Simulation summary

When the (10-10) surface of hexagonal InNi3 is calculated with r2SCAN meta-GGA (remark: on (10−10), S next to In and Ni, H to Ni), the r2SCAN dissociative adsorption energy of H2S (adjacent fragments) is -1.51 eV.
When the (112) surface of NiW2B2 (Immm, No. 71) is calculated with r2SCAN meta-GGA (remark: on (112), next to W), the r2SCAN dissociative adsorption energy of H2S (adjacent fragments) is -2.15 eV.